{"formula": "tetragonal GeMn₂Pd", "sg": "P4/mmm", "xc": "HSE03", "average DOS within approximately ±0.2 eV of the Fermi level [states/eV per atom]": 0.318, "near-E_F spin polarization [%]": -5.11, "maximum local spin moment [μ_B]": 4.338}
{"formula": "trigonal N₂TaW", "sg": "P31m", "xc": "DFT (r2SCAN)", "formation energy from the elements [eV/atom]": -0.70}
{"formula": "tetragonal Ba₃Ga₂O₆", "sg": "I4/mmm", "xc": "DFT-LDA", "remark": "without LO-TO splitting", "highest-frequency Γ mode without LO–TO splitting [1/cm]": 600}
{"formula": "trigonal Cu₂Mg₃", "sg": "P3̄m1", "case": "keeping the Mg₃Zn₂ lattice", "xc": "DFT (PBEsol)", "bulk resistivity at room temperature [μΩ·cm]": 8.8}
{"formula": "orthorhombic HgMg₃S₂Se₂", "sg": "Pmm2", "xc": "PBE0", "calculated direct gap E_g,dir [eV]": 2.949}
{"formula": "monoclinic LuNb₂O₈Sc", "sg": "Cm", "xc": "DFT (PBEsol)", "remark": "without LO-TO splitting", "highest-frequency Γ mode without LO–TO splitting [1/cm]": 868}
{"formula": "tetragonal Cu₄HgO₅", "sg": "I4/m", "xc": "DFT (PBEsol)", "C33 [GPa]": 251.8, "C44 [GPa]": 33.02, "isotropic Poisson ratio (VRH)": 0.407, "longitudinal acoustic velocity (polycrystalline average) [km/s]": 4.243, "polycrystalline transverse sound velocity [km/s]": 1.683, "Debye temperature from elastic wave velocities [K]": 260.7}
{"formula": "Ta3MoSi2", "sg": "Cmmm", "xc": "hybrid DFT (HSE06)", "remark": "without LO-TO splitting", "highest-frequency Γ mode without LO–TO splitting [1/cm]": 361}